First-principles data

* low-density amorphous InGaZnO4 (5.24 g/cm³), Ga atom (bonded to 4 O at 1.80 to 1.88 Å), defect-free, quenched sample 8: LAK on r2SCAN geometries (remark: such values missed their lab check; a learned potential made the glass; the sign means little, as η is near 1) ⁷¹Ga NMR quadrupolar coupling parameter C_Q 16.6 MHz